DFT results

| Crystal | System | Method | Remark | Bond dissociation energy at 0 K [eV] |
|---|---|---|---|---|
| gas-phase dissociation HfCl2(OtBu) → HfCl(OtBu) + Cl | - | PBE0-D3(BJ)//ωB97X-D3(BJ) | not checked against measurements; the spin-orbit correction may lower a closed shell slightly too much | 5.27 |
| gas-phase dissociation Ni(CO)2(SMe2) → Ni(CO)(SMe2) + CO | - | r2SCAN-D4//ωB97X-D3(BJ) | not checked against measurements | 1.87 |
| gas-phase dissociation AsH(tBu) → As(tBu) + H | - | PBE0-D3(BJ)//ωB97X-D3(BJ) | not checked against measurements | 2.85 |
| cleavage of the AlF2–Br bond in gas-phase AlF2Br | - | CCSD(T)//ωB97X-D3(BJ) | not checked against measurements | 4.28 |
| dissociation of gaseous LaI2(OH) into LaI2 and OH | - | CCSD(T)//ωB97X-D3(BJ) | not checked against measurements | 5.60 |
| gas-phase dissociation SiF3(acac) → SiF3 + acac | acac: acetylacetonato | ωB97M-V//ωB97X-D3(BJ) | not checked against measurements | 4.83 |
| gas-phase dissociation InCl(NEtMe) → InCl + NEtMe | - | PBE0-D3(BJ)//ωB97X-D3(BJ) | not checked against measurements | 0.53 |
| gas-phase dissociation Nb(vinyl)Cl4 → Nb(vinyl)Cl3 + Cl | - | ωB97M-V//ωB97X-D3(BJ) | not checked against measurements | 2.99 |
| gas-phase dissociation (CH2SiH2)2 → C2H7Si2 (SMILES [CH]1[SiH2]C[SiH2]1) + H | parent molecule: 1,3-disilacyclobutane | PBE0-D3(BJ)//ωB97X-D3(BJ) | not checked against measurements | 4.05 |
| cleavage of the LuI–I bond in gas-phase LuI2 | - | CCSD(T)//ωB97X-D3(BJ) | not checked against measurements | 2.97 |
| cleavage of the MoF4Cl–Cl bond in gas-phase MoF4Cl2 | - | CCSD(T)//ωB97X-D3(BJ) | not checked against measurements; some of this molecule's thresholds have a large triples correction | 1.77 |
| gas-phase dissociation AlMe2(CH2tBu) → AlMe2 + CH2tBu | - | r2SCAN-D4//ωB97X-D3(BJ) | not checked against measurements | 3.08 |